First-principles data

r2SCAN gives Ga<sub>3</sub>O<sub>2</sub>Sc<sub>9</sub> (P-3m1, #164) a Sc 3d contribution to N(E<sub>F</sub>) in states per eV per Sc atom of 0.73, a Ga 4s contribution to N(E<sub>F</sub>) in states per eV per Ga atom of 0.002, a Ga 4p contribution to N(E<sub>F</sub>) in states per eV per Ga atom of 0.050 and an O 2p contribution to N(E<sub>F</sub>) in states per eV per O atom of 0.033.
r2SCAN predicts that ScCuAuAl (F-43m) has a Sc 3d contribution to N(E<sub>F</sub>) in states per eV per Sc atom of 0.71, a Cu 3d contribution to N(E<sub>F</sub>) in states per eV per Cu atom of 0.12, an Au 5d contribution to N(E<sub>F</sub>) in states per eV per Au atom of 0.090 and an Al 3p contribution to N(E<sub>F</sub>) in states per eV per Al atom of 0.35.
r2SCAN gives FeGeNU (P4/nmm, #129) a U 6d contribution to N(E<sub>F</sub>) in states per eV per U atom of 0.23, a U 5f contribution to N(E<sub>F</sub>) in states per eV per U atom of 1.59, a Fe 3d contribution to N(E<sub>F</sub>) in states per eV per Fe atom of 0.93, a Ge 4s contribution to N(E<sub>F</sub>) in states per eV per Ge atom of 0.017, a Ge 4p contribution to N(E<sub>F</sub>) in states per eV per Ge atom of 0.27 and a N 2p contribution to N(E<sub>F</sub>) in states per eV per N atom of 0.037.
r2SCAN predicts that NbPTc (Pnma, #62) has a Nb 4d contribution to N(E<sub>F</sub>) in states per eV per Nb atom of 0.83, a Tc 4d contribution to N(E<sub>F</sub>) in states per eV per Tc atom of 0.98 and a P 3p contribution to N(E<sub>F</sub>) in states per eV per P atom of 0.077.